Computed values

1. monoclinic CdZn3Se3Te (Cm), +3% uniaxial strain along [001]: r2SCAN meta-GGA theoretical lowest direct bandgap 0.721 eV
2. monoclinic Ga4N3P (Cm): SCAN+rVV10 formation energy -0.39 eV/atom
3. TaIrAu (Imm2): DFT (PBEsol) D(E) averaged from about 0.2 eV below to about 0.2 eV above EF 0.473 states/eV per atom, mean carrier speed at the Fermi energy 5.052 10⁵ m/s, arithmetic mean of the Voigt and Reuss shear moduli 105.6 GPa, E_Hill 278.9 GPa, polarization-averaged intraband plasma energy 4.726 eV, product of resistivity and electron mean free path, averaged over directions 12.64 10⁻¹⁶ Ω m²
4. cubic CdAl3N (Pm-3m): DFT (PBEsol) (remark: without LO-TO splitting) maximum zone-center phonon frequency (no LO-TO splitting) 374 cm-1